First-principles data

PBEsol on HSE06 geometries run on 4H-silicon carbide, native Si interstitial, 4H polytype, charge -1, spin 1/2, about C1 symmetry, nucleus: Si with 4 C at 1.82 to 1.91 Å and 1 Si at 2.48 Å, 2.48 Å from the atom with the most spin (remark: this charge is never the stable one; the isotropic part lacks core polarization) finished: ²⁹Si isotropic hyperfine coupling constant = -17.7 MHz, ²⁹Si anisotropic HFCC A_aniso (A∥ = A_iso + 2A_aniso) = -0.67 MHz
DD-PBE0 on HSE06 geometries run on diamond cubic Si in Fd-3m, interstitial C next to interstitial O, charge +1, spin 1/2, about Cs symmetry, nucleus: Si with 1 O at 1.77 Å, 1 C at 1.82 Å and 3 Si at 2.32 to 2.59 Å, 1.82 Å from the atom with the most spin, mean of 2 alike (remark: sensitive to the k-mesh; rough, as it's sensitive to the k-mesh; the isotropic part lacks core polarization) finished: ²⁹Si isotropic hyperfine coupling constant = 29.4 MHz, ²⁹Si anisotropic HFCC A_aniso (A∥ = A_iso + 2A_aniso) = 0.45 MHz